DFT results

With HSE06 on r2SCAN+rVV10 geometries, we obtain for As_Se-substituted γ-InSe (R3m) at an As fraction of 3.12% on the Se site, 5.3×10²⁰ cm⁻³ (bulk vdW solid, neutral dopant array, 3-fold In-coordinated site in the lower half of the layer (z), undoped-host lattice parameters from r2SCAN+rVV10, site point group 3m, SOC off) (remark: this method missed its lab check; another form is close in energy, and other methods may prefer it) a rise of the absorption edge of 0.438 eV.